DFT results

Crystal	Space group	System	Functional	Remark	Result
MgLa2Co2	C2/m	-	DFT-PBEsol	doubtful: it relaxed to a cell whose proportions differ from the given one's by over 8%	volume 21 Å³/atom
Ni2GaP(001) surface	P2_1/c	7.8 Å film	hybrid DFT (HSE06)	doubtful: it includes the strain energy of another functional's geometry	surface energy 1.8 J/m2